When CdMg$_2$O$_3$ (space group P$\bar{3}$m1) (+1.6% biaxial strain in the (10-10) plane) is calculated with DFT (PBEsol), the energy difference ΔE with respect to the unstrained lattice is 4.807 meV/atom and the average in-plane normal stress (+ tensile, − compressive) is 4.691 GPa.
We ran r2SCAN+D3(BJ) on W$_2$HfO$_8$ (space group P$\bar{3}$m1) (-0.8% biaxial strain in the (0001) plane) and found that its energy difference ΔE with respect to the unstrained lattice is 0.734 meV/atom and its average in-plane normal stress (+ tensile, − compressive) is -0.942 GPa.
When Zn$_6$CdS$_7$ (space group R3m) (+1.8% shear strain between [11-20] and [0001]) is calculated with PET-OMat-S (machine-learned potential), the energy difference ΔE with respect to the unstrained lattice is 0.582 meV/atom and the τ is 0.482 GPa.
When Cd$_2$MgBeTe$_4$ (space group P$\bar{4}$2m) (-0.8% biaxial strain in the (001) plane) is calculated with DFT (PBEsol), the energy difference ΔE with respect to the unstrained lattice is 0.613 meV/atom and the average in-plane normal stress (+ tensile, − compressive) is -0.405 GPa.
When wurtzite InP (space group P63mc) (-0.8% uniaxial strain along [11-20]) is calculated with MACE-MPA-0 (machine-learned potential), the energy difference ΔE with respect to the unstrained lattice is 0.396 meV/atom and the uniaxial stress σ (positive in tension) is -0.596 GPa.
We ran DFT-LDA on GaAs (space group P4$_2$/mnm) (+3.6% biaxial strain in the (001) plane, other dimensions held) and found that its energy difference ΔE with respect to the unstrained lattice is 26.80 meV/atom and its average in-plane normal stress (+ tensile, − compressive) is 4.613 GPa.
When SnGeO$_2$ (space group P4mm) (-1.5% biaxial strain in the (001) plane) is calculated with r2SCAN+rVV10, the energy difference ΔE with respect to the unstrained lattice is 4.972 meV/atom and the average in-plane normal stress (+ tensile, − compressive) is -3.585 GPa.
When ZnSn$_3$O$_4$ (space group Amm2) (-1% biaxial strain in the (001) plane) is calculated with rVV10, the energy difference ΔE with respect to the unstrained lattice is 1.770 meV/atom and the average in-plane normal stress (+ tensile, − compressive) is -1.566 GPa.
When CuAuCs$_4$As$_2$ (space group C2/m) (+0.75% uniaxial strain along [100]) is calculated with DFT (PBEsol), the energy difference ΔE with respect to the unstrained lattice is 0.104 meV/atom and the uniaxial stress σ (positive in tension) is 0.133 GPa.
When P (space group P2/m) (+0.5% uniaxial strain along [010]) is calculated with rVV10, the energy difference ΔE with respect to the unstrained lattice is 0.237 meV/atom and the uniaxial stress σ (positive in tension) is 0.737 GPa.
When B$_4$N$_2$PAs (space group P3m1) (+2.25% shear strain between [11-20] and [0001]) is calculated with HSE03, the energy difference ΔE with respect to the unstrained lattice is 2.288 meV/atom and the τ is 3.557 GPa.
When PtSnHfSe$_6$ (space group R3) (+1.2% biaxial strain in the (0001) plane) is calculated with r2SCAN+D3(BJ), the energy difference ΔE with respect to the unstrained lattice is 2.639 meV/atom and the average in-plane normal stress (+ tensile, − compressive) is 1.405 GPa.
When wurtzite-derived MoZn$_3$N$_4$ (-1% biaxial strain in the (001) plane) is calculated with PET-OMat-S (machine-learned potential), the energy difference ΔE with respect to the unstrained lattice is 2.054 meV/atom and the average in-plane normal stress (+ tensile, − compressive) is -2.659 GPa.
We ran MACE-MPA-0 (machine-learned potential) on GaZn$_2$SrSi (space group I4mm) (+0.8% uniaxial strain along [100]) and found that its energy difference ΔE with respect to the unstrained lattice is 0.341 meV/atom and its uniaxial stress σ (positive in tension) is 0.682 GPa.
When SnTa$_3$ (space group Pm$\bar{3}$n) (-3.6% biaxial strain in the (001) plane, other dimensions held) is calculated with PET-OMat-S (machine-learned potential), the energy difference ΔE with respect to the unstrained lattice is 65.81 meV/atom and the average in-plane normal stress (+ tensile, − compressive) is -17.34 GPa.
We ran SCAN on NiAs-type BaO (-1.2% uniaxial strain along [1-100]) and found that its energy difference ΔE with respect to the unstrained lattice is 0.765 meV/atom and its uniaxial stress σ (positive in tension) is -0.898 GPa.
When chalcostibite CuSbS$_2$ (space group Pnma) (+3% uniaxial strain along [100]) is calculated with r2SCAN meta-GGA, the energy difference ΔE with respect to the unstrained lattice is 5.695 meV/atom and the uniaxial stress σ (positive in tension) is 2.861 GPa.
When W$_2$Mo$_2$Se$_7$S (space group Cm) (-0.5% uniaxial strain along [001]) is calculated with r2SCAN+D3(BJ), the energy difference ΔE with respect to the unstrained lattice is 0.301 meV/atom and the uniaxial stress σ (positive in tension) is -0.957 GPa.
When Bi$_2$Sr$_2$O$_7$ (space group Imma) (+0.5% biaxial strain in the (010) plane) is calculated with r2SCAN meta-GGA, the energy difference ΔE with respect to the unstrained lattice is 0.467 meV/atom and the average in-plane normal stress (+ tensile, − compressive) is 0.986 GPa.
When Al$_2$BaSiSe$_6$ (space group P1) (+1.2% biaxial strain in the (010) plane) is calculated with MACE-MPA-0 (machine-learned potential), the energy difference ΔE with respect to the unstrained lattice is 1.252 meV/atom and the average in-plane normal stress (+ tensile, − compressive) is 0.595 GPa.
When SiC (space group P3m1) (+1.5% biaxial strain in the (11-20) plane) is calculated with r2SCAN meta-GGA, the energy difference ΔE with respect to the unstrained lattice is 8.248 meV/atom and the average in-plane normal stress (+ tensile, − compressive) is 8.331 GPa.
We ran PET-OMAD-S+D3(BJ) (machine-learned potential) on Zr$_2$HfS$_2$Se$_4$ (space group P3m1) (+0.75% biaxial strain in the (0001) plane) and found that its energy difference ΔE with respect to the unstrained lattice is 1.026 meV/atom and its average in-plane normal stress (+ tensile, − compressive) is 0.991 GPa.
When rhombohedral TiBaO$_3$ (+1% biaxial strain in the (10-10) plane) is calculated with PET-OMat-S (machine-learned potential), the energy difference ΔE with respect to the unstrained lattice is 0.884 meV/atom and the average in-plane normal stress (+ tensile, − compressive) is 0.971 GPa.
We ran MACE-MPA-0 (machine-learned potential) on anti-ThCr2Si2-type BiGd$_2$O$_2$ (+1% uniaxial strain along [001]) and found that its energy difference ΔE with respect to the unstrained lattice is 0.446 meV/atom and its uniaxial stress σ (positive in tension) is 0.660 GPa.